First-principles data

Crystal, Symmetry, Case, Method, Remark, Substitution energy [eV]
Ba2WO5, Pnma, "V substituting for W, 1 in 4", TM, doubtful: it includes the strain energy of another functional's geometry, 1.5
NbIrCo4, "F-43m, #216", "Ni_Co, 1 in 16", PBEsol, -, -0.1
Sn3Ge7Si2, "Cm, #8", "Al_Ge (site 3 of 7), 1 in 21", HSE06, doubtful: it includes the strain energy of another functional's geometry, 0.3
Fe3Al2Si3, "P-1, #2", "Sn_Si (6-fold site), 1 in 12", PBEsol, -, 1.6
Sr2AuCu, "P2_1/m, #11", "Hf_Sr (next to 3 Au and 4 Cu), 1 in 16", HSE06, -, 1.8
δ-WN, P-6m2, "Mg substituting for W, 1 in 18", PET-MAD-S 1.6 (machine-learned potential), -, -2.9
VSe (vanadium monoselenide), "Cmcm, #63", "Au_V, 1 in 16", PBEsol, -, 1.8
3R beta-CuCNS, "R3m, #160", "Te_N, 1 in 13", r2SCAN+rVV10, doubtful: it includes the strain energy of another functional's geometry, 3.9